Calculated properties

compound  space group  case  method  remark  result
CsCrV2O7  P2/c  -  r2SCAN+U  -  average volume per atom 13.3 Å3/atom
MgIn2SnN4  I-42m  -  r²SCAN  -  ionisation energy of a hydrogen-like donor 10.1 meV; donor Bohr radius 61.5 angstrom; effective static dielectric constant seen by a point charge 11.6
MgTiAu2(111)  Fm-3m  -  r²SCAN  -  surface energy γ 1.29 J/m2
zircon-type scandium arsenate  I41/amd  -  derived from a search for surface states (r2SCAN)  -  surface-to-bulk band gap ratio (semilocal DFT) 91 %
alpha-silver gallium oxide(01-12)  -  -  r²SCAN  -  surface energy γ 0.82 J/m2
Ba4BiS2  Cmcm  -  LDA  -  modulus of rigidity 16 GPa; modulus of elasticity in tension 41 GPa
UNi2Ge2  I4/mmm  -  r2SCAN+rVV10  -  magnetic moment 0.00 μB/atom
MgInGaS4  P4122  -  r2SCAN+rVV10  -  modulus of rigidity 38 GPa; modulus of elasticity in tension 99 GPa
orthorhombic antimony selenide  Pnma  -  an optimally tuned hybrid (PBE-based)  -  tuned short-range exact-exchange mixing parameter 23.3 %; spread of the Wannier function used for tuning 3.34 Å²
Sr6SnO8  Fm-3m  -  r²SCAN  -  calculated band gap E_g 2.90 eV
Sr2LaGaO5  Fmmm  -  HSE06  -  E_form -2.79 eV atom⁻¹
La3BiO6  R-3  -  r²SCAN  -  density ρ 6.61 g cm⁻³; E_hull (compound itself excluded from the hull) 56 meV/atom; E_coh 6.17 eV atom⁻¹
4Hb-tantalum disulfide  -  -  r²SCAN  -  largest site-resolved magnetic moment 0.29 Bohr magnetons; net magnetization 0.00 T; spin polarization ratio at the Fermi energy (absolute value) 0.00 %; energy gain of the FM state over the most stable alternative spin configuration -26 meV per magnetic atom
Sr3Bi2O(110)  Cmcm  -  r²SCAN  -  surface energy γ 0.52 J/m2
Er4BTe3  Cmmm  -  r2SCAN+rVV10  4f moments left out  magnetic moment 0.00 μB/atom
aluminum antimonate  Cmmm  -  HSE06  -  E_form -2.14 eV atom⁻¹
Pt8Al(301)  I4/mmm  -  BEEF-vdW, on RPBE's structures  -  H adsorption energy (BEEF-vdW) -0.29 eV; S adsorption energy (BEEF-vdW) -1.69 eV; hydrogen adsorption energy minus sulfur adsorption energy with the BEEF-vdW functional 1.40 eV
Pt3Se4  R-3m  -  HSE06  -  calculated band gap E_g 0.00 eV
PmAg2Cd(111)  Fm-3m  -  r²SCAN  -  surface energy γ 1.02 J/m2
Zr2In3  P4/m  -  r²SCAN  -  modulus of rigidity 54 GPa; modulus of elasticity in tension 137 GPa
LiMgAs  F-43m  -  HSE06  -  calculated smallest valence-to-conduction band separation at the same k-point 2.50 eV; calculated band gap with SOC 1.84 eV; density ρ 3.01 g cm⁻³; E_hull (compound itself excluded from the hull) -85 meV/atom
Zn2Sn2SbAs3  C2  neutral zinc vacancy defect  r2SCAN+rVV10 with the RPA's correction  -  Zn vacancy formation energy with RPA correction 1.98 eV
Sr3AlAs3  Cmce  -  r²SCAN  -  E_form -1.27 eV atom⁻¹
HfNiAu  Pnma  -  r²SCAN  -  density ρ 14.81 g cm⁻³; E_hull (compound itself excluded from the hull) 85 meV/atom; E_coh 5.30 eV atom⁻¹; N(E_F) 0.49 per eV per atom
Sc7Pt2S2  C2/m  (001) surface  r²SCAN  -  work function 3.04 eV
Bi3TeS6(10-3)  P-1  -  r2SCAN+rVV10  may be polar  surface energy γ 0.32 J/m2
V2ReOs  Fm-3m  -  r²SCAN  -  magnetic moment 0.14 μB/atom
CaInSb  Cmcm  -  r2SCAN+rVV10  -  modulus of rigidity 28 GPa; modulus of elasticity in tension 68 GPa
lanthanum oxyselenide(01-11)  P-3m1  -  r²SCAN  -  surface energy γ 0.56 J/m2
TiSnSb  Fddd  -  r²SCAN  -  density ρ 7.31 g cm⁻³; E_hull (compound itself excluded from the hull) 49 meV/atom; E_coh 3.83 eV atom⁻¹; N(E_F) 0.52 per eV per atom
Ba2PbGeO5(001)  P21  -  r²SCAN  -  ionisation energy 3.57 eV
CeAu2In  Fm-3m  (110) surface  PBEsol  -  surface energy γ 1.06 J/m2